Simulation summary

When a struck F lattice atom in aluminum fluoride (AlF3) (176-atom α-AlF3 supercell at 0 K, 2-fold Al-coordinated recoil atom, direction ≈ [-1010] + 3°, 78° to the nearest bond, b = 0.2 Å for the F atom 3.4 Å ahead, one trajectory, T_recoil = 20.6 eV) is calculated with r²SCAN molecular dynamics, the PKA displacement magnitude Δr(t = 3.11 fs) is 0.45 Å, the PKA displacement magnitude Δr(t = 4.67 fs) is 0.67 Å, the PKA displacement magnitude Δr(t = 6.25 fs) is 0.88 Å, the PKA displacement magnitude Δr(t = 9.51 fs) is 1.31 Å, the PKA displacement magnitude Δr(t = 13.91 fs) is 1.82 Å and the PKA displacement magnitude Δr(t = 20.28 fs) is 2.29 Å. When a recoiling As atom in InGaAs2 (CuAu-ordered zinc blende structure, bonded to 2 Ga and 2 In, 144-atom cell at 0 K, kicked about 3° off [-1-1-1], 2° from pointing at a bonded neighbour, on a line that passes 0.1 Å from the In atom 2.6 Å ahead, one trajectory after a recoil of 11.9 eV) is calculated with r²SCAN molecular dynamics, the PKA displacement magnitude Δr(t = 676.32 fs) is 0.06 Å. We ran r²SCAN molecular dynamics on a struck Ga lattice atom in gallium phosphide (GaP) (F-43m) (PKA coordinated by 4 P, 144-atom supercell, 0 K, recoil direction [-1 0.15 0.55], 46° from the direction to a bonded neighbor, impact parameter 1.1 Å with the P atom 4.4 Å ahead, single trajectory, PKA energy 27.1 eV) and found that its PKA displacement magnitude Δr(t = 654.74 fs) is 6.35 Å and its PKA displacement magnitude Δr(t = 978.23 fs) is 6.51 Å. We ran r²SCAN molecular dynamics on a struck B lattice atom in boron nitride (BN) (F-43m) (PKA coordinated by 4 N, 184-atom supercell, 0 K, recoil direction [-1 -0.72 0.65], 11° from the direction to a bonded neighbor, impact parameter 0.3 Å with the N atom 1.5 Å ahead, single trajectory, PKA energy 35.7 eV) and found that its PKA displacement magnitude Δr(t = 24.19 fs) is 0.81 Å, its PKA displacement magnitude Δr(t = 35.34 fs) is 0.41 Å, its PKA displacement magnitude Δr(t = 52.03 fs) is 0.16 Å, its PKA displacement magnitude Δr(t = 76.18 fs) is 0.29 Å, its PKA displacement magnitude Δr(t = 114.23 fs) is 0.06 Å and its PKA displacement magnitude Δr(t = 171.19 fs) is 0.07 Å. We ran r²SCAN molecular dynamics on a recoiling O atom in MgO (Fm-3m) (bonded to 6 Mg, 184-atom cell at 0 K, kicked along [0.63 1 -0.58], 40° from pointing at a bonded neighbour, on a line that passes 0.9 Å from the Mg atom 3.5 Å ahead, one trajectory after a recoil of 81 eV) and found that its PKA displacement magnitude Δr(t = 28.02 fs) is 4.64 Å, its PKA displacement magnitude Δr(t = 41.76 fs) is 5.57 Å, its PKA displacement magnitude Δr(t = 61.56 fs) is 5.76 Å, its PKA displacement magnitude Δr(t = 93.65 fs) is 5.42 Å, its PKA displacement magnitude Δr(t = 138.86 fs) is 4.36 Å and its PKA displacement magnitude Δr(t = 209.22 fs) is 4.24 Å. When a struck S lattice atom in tungsten disulfide (WS2) (2H stacking, PKA with 3 bonded W, 150-atom cell, 0 K, lattice from r2SCAN+rVV10, launched along [0.8 -1 0.2 -0.14] (60° from a bonded neighbour), path 1.4 Å from the S atom 2.8 Å in front, one trajectory with 14.3 eV recoil energy) is calculated with r²SCAN molecular dynamics, the PKA displacement magnitude Δr(t = 442.38 fs) is 4.41 Å and the PKA displacement magnitude Δr(t = 664.1 fs) is 5.12 Å. We ran r²SCAN molecular dynamics on a recoiling Sb atom in GaSb (F-43m) (bonded to 4 Ga, 144-atom cell at 0 K, kicked along [-0.2 -1 -0.57], 29° from pointing at a bonded neighbour, on a line that passes 1.3 Å from the Ga atom 2.3 Å ahead, one trajectory after a recoil of 14.3 eV) and found that its PKA displacement magnitude Δr(t = 78.31 fs) is 2.31 Å, its PKA displacement magnitude Δr(t = 115.21 fs) is 2.76 Å, its PKA displacement magnitude Δr(t = 175.62 fs) is 2.89 Å, its PKA displacement magnitude Δr(t = 258.12 fs) is 2.77 Å, its PKA displacement magnitude Δr(t = 385.62 fs) is 2.08 Å and its PKA displacement magnitude Δr(t = 573.12 fs) is 0.96 Å. When a struck O lattice atom in hafnium oxide (HfO2) (monoclinic baddeleyite, a < b < c, β = 99°, PKA coordinated by 3 Hf, 192-atom supercell at 0 K, recoil direction about 3° from [100] and 34° from the direction to a bonded neighbor, impact parameter 1.1 Å to the O atom 2.8 Å ahead, single trajectory at a PKA energy of 27.1 eV) is calculated with r²SCAN molecular dynamics, the PKA displacement magnitude Δr(t = 313.71 fs) is 4.68 Å and the PKA displacement magnitude Δr(t = 467.46 fs) is 4.60 Å.